The reaction O-Zr(C5H5)(NMe2)2* → O-Zr(C5H5)(NMeCH2)* + HNMe2 (hydrogen transfer between ligands; following O-H* + ZrCp(NMe2)3 → O-Zr(C5H5)(NMe2)2* + HNMe2; the grafted Zr is bonded to two O of the surface) on hydroxylated monoclinic ZrO$_2$($\bar{1}$11) with 4.5×10¹⁴ cm⁻² bridging OH groups (A = 1.33 nm² per surface cell) was studied in RPBE//r²SCAN+rVV10 (remark: not checked against measurements), where its ΔE$_{rxn}$ (separated products) equals 1.16 eV, its ΔE$_r$ at the best site identified, products at infinite separation equals 0.46 eV, its E$_{rxn}$, adsorbed final state, no desorption equals 1.52 eV and its desorption energy of the gaseous product equals -0.36 eV.
the gas-phase dissociation AlCl(SMe) → AlCl + SMe was studied in ωB97M-V//ωB97X-D3(BJ) (remark: not checked against measurements), where its bond dissociation energy at 0 K equals 1.60 eV.
Within r²SCAN, an As vacancy near the interface of Al2O3 on cation-terminated In0.5Ga0.5As(001) (1.9 Å into the In0.5Ga0.5As from interface 2, the lower cation-terminated (001) face of In0.5Ga0.5As against Al2O3, at a site bonded to 2 Ga + 2 In) (remark: one site in one model; one charge is only metastable; includes a wider rearrangement of the stack; the defect moves or rebonds away from this site; the same calculation in HSE06 missed its lab check) is found to have an energy of the +3/+1 transition level relative to the valence-band edge of In$_{0.5}$Ga$_{0.5}$As of -0.13 eV and an energy of the +2/+1 transition level relative to the valence-band edge of In$_{0.5}$Ga$_{0.5}$As of -0.42 eV.
CO$_2$ on bare NiSi(010), Miller indices referred to the Pnma cell with b as the short axis (molecular adsorption, coverage 0.89 nm⁻²) was studied in vdW-DF2 (remark: not checked against measurements; the thin slab distorts; the surface is metastable, as it has a lower form), where its E$_{ads}$ (negative for stable adsorption) equals -0.72 eV.
The coherent twin boundary with (111) as the twin plane in Au in Fm$\bar{3}$m, no. 225 (compressed by 3% perpendicular to the plane, with the work term for that constant stress included) was studied in r²SCAN (remark: not checked against measurements), where its fault energy per unit area equals 31.7 mJ/m².
Sc/1H-NbS$_2$ monolayer with one upper-face S monovacancy (one Sc atom, no substrate) (adsorption from the upper side, relaxed) was studied in rev-vdW-DF2 (remark: the same calculation in r2SCAN+rVV10 missed its lab check), where its out-of-plane position relative to the sheet centre plane equals 2.63 angstrom.
Within PBEsol (partly with r²SCAN force constants) + T-matrix and Boltzmann transport, a vacancy on O's site in ZnInGaO4 in R3m (ordered model, (1 Ga + 3 Zn)-coordinated O site, neutral, 1e20 defects/cm³, averaged over directions) (remark: the same calculation in r2SCAN missed its lab check; the real, disordered material conducts heat much less well; probably a little high, from the phonon mesh; a lower structure may have been missed; this charge state may not be the stable one) is found to have a relative reduction in κ$_{ph}$ (300 K) of 27 % and a defect contribution to the thermal resistivity at 300 K of 16 m K/kW.
A Ga atom (bonded to 5 O; 3.72 Å from the defect) at interstitial H (charge -1; as H on metal; nearest metals Ga at 1.6 Å, Ga at 2.3 Å, Zn at 2.6 Å, Zn at 3.1 Å and Zn at 3.3 Å) in In-Ga-Zn oxide (amorphous, 1:3:6 metal atomic ratio) was studied in HSE06 on r²SCAN geometries (remark: such values missed their lab check; a learned potential made the glass; usually not the lowest form at this charge), where its ⁷¹Ga quadrupole coupling constant (C_Q) equals 15.4 MHz.
Within r²SCAN-D4//ωB97X-D3(BJ), the dissociative (e,2e) reaction of gas-phase SnCl leading to Cl⁺ and atomic Sn (remark: not checked against measurements; an atom's spin-orbit lowering may be too small) is found to have a thermochemical onset at 0 K of 16.98 eV.
Within transition-state theory on rev-vdW-DF2//r²SCAN+rVV10, the ligand transfer F* + HCl → Cl* + HF, which hands Cl to a top Al atom (originally bonded to 5 F) on α-AlF$_3$(11$\bar{2}$0) slab (surface area of 1.39 nm² per cell) (remark: r2SCAN+rVV10 missed its lab check on barriers; a lower path may exist; the products lie above the transition state) is found to have a lg(r/s⁻¹) per free surface site at 250 °C, starting from the gas at a pressure of 1 Torr of 4.7, a lg(r/s⁻¹) per free surface site at 350 °C, starting from the gas at a pressure of 1 Torr of 4.3, a log10 of the unimolecular rate constant in s⁻¹ at 150 °C, adsorbed state to transition state of 8.1, a log10 of the unimolecular rate constant in s⁻¹ at 250 °C, adsorbed state to transition state of 9.1 and a log10 of the unimolecular rate constant in s⁻¹ at 350 °C, adsorbed state to transition state of 9.7.
Within LAK + Boltzmann transport, fcc Rh(100) with 0.5 ML of Rh adatoms on random lattice sites (sample-averaged (N = 2), 116 Å² surface area per cell) (remark: the same calculation in r2SCAN missed its lab check) is found to have a diffuse scattering fraction 1 - p (0 for specular scattering) of 0.887 and a dρ/d(1/t) per surface in the thick-film limit of 5.85 μΩ cm nm.
L12 Cu$_3$Pd was studied in RPBE + Boltzmann transport with electron-phonon scattering (remark: the same calculation in r2SCAN missed its lab check), where its resistivity due to electron-phonon scattering at 295 K equals 3.27 μΩ·cm and its carrier mean free path of the electrons at 295 K, as the ρλ product over the electron-phonon resistivity equals 26.1 nm.
Within CCSD(T)//ωB97X-D3(BJ), gaseous Hacac (name: acetylacetone (enol)) (remark: not checked against measurements; more diffuse functions might bind the anion more; the ion is at best metastable) is found to have an anion VDE of 0.00 eV.
The reaction O-H* + Si(nPr)(OMe)3 → O-Si(nPr)(OMe)2* + MeOH (Si(nPr)(OMe)3 = trimethoxy(propyl)silane) on amorphous SiO2 with 4.1 OH per nm² (1.45 nm² cell) was studied in rev-vdW-DF2//r²SCAN+rVV10 (remark: not checked against measurements; one patch of a glass that a learned potential made; the slab has a lower form), where its reaction energy before product desorption, relative to the separated reactants equals -1.17 eV, its ΔE$_r$ for non-interacting reactants going to non-interacting products equals -0.85 eV and its desorption energy of the gaseous by-product equals 0.32 eV.
perovskite CaTiO$_3$:Y,Al (6 Y_Ca + 6 Al_Ti per 8 f.u.) (one quasi-random cell, stress-free, space group Pm) was studied in r²SCAN+rVV10 (remark: not checked against measurements), where its O contribution to the valence band maximum equals 0.91, its Y contribution to the valence band maximum equals 0.06, its fractional contribution of titanium to the conduction band edge equals 0.83 and its fractional contribution of oxygen to the conduction band edge equals 0.15.
Within PBE0-D3(BJ)//ωB97X-D3(BJ), gas-phase Co(PF$_3$)$_2$⁺ production via e⁻ + Co(PF$_3$)$_3$ → Co(PF$_3$)$_2$⁺ + PF$_3$ + 2e⁻ (remark: not checked against measurements) is found to have a thermochemical onset at 0 K of 8.11 eV.